Calculated properties

DFT (r2SCAN) predicts that an H atom (neighbours Zn at 1.78 Å (which has 3 O), In at 1.83 Å (4 O), In at 2.32 Å (5 O); nearest O at 2.67 and 2.67 Å) at an O vacancy holding two H (charge +2; as one H on metal and a hydroxyl; the missing O was bonded to 3 In and 1 Zn; nearest metals In at 1.8 Å, Zn at 2.0 Å, In at 2.4 Å, In at 2.6 Å and Ga at 3.5 Å) in amorphous-phase InGaZnO4 (remark: such values missed their lab check, which had only other elements; a learned potential made the glass; includes a lasting rearrangement of the glass) has a ²H quadrupole coupling C_Q (eQV_zz/h) of 0.047 MHz and a η (EFG) of 0.77.